{"formula": "Se vacancy (V_Se) close to the interface between amorphous Al2O3 and the underlying monolayer WSe2", "case": "z = 1.6 Å into the WSe2 monolayer, with z = 0 at interface 1", "xc": "HSE06+D3(BJ)", "remark": "one site in one model; one charge is only metastable; includes a wider rearrangement of the stack; this method missed its lab check", "(-1/-2) charge transition level above the VBM of monolayer WSe2 [eV]": 1.86}